Simulation summary

Crystal & Symmetry & observed & Method & C33 [GPa] & C44 [GPa] & C66 [GPa] \\
\hline
alunite (KAl3(SO4)2(OH)6) & - & - & HSE06+D3 & 78.5 & 50.3 & 75.3 \\
MnB4 & P21/c, #14 & - & rev-vdW-DF2 & 534 & 235 & 230 \\
bcc Fe & Im-3m & C44 = 116 GPa (bcc, 250 K) & PBE+D3 & 309 & 123 & 123 \\
corundum-type V2O3 & - & C33 = 332 GPa (trigonal, single crystal, 293 K, ultrasonic), C44 = 80 GPa (trigonal, single crystal, 293 K, ultrasonic) & r²SCAN+rVV10 & 369 & 101 & 91.8 \\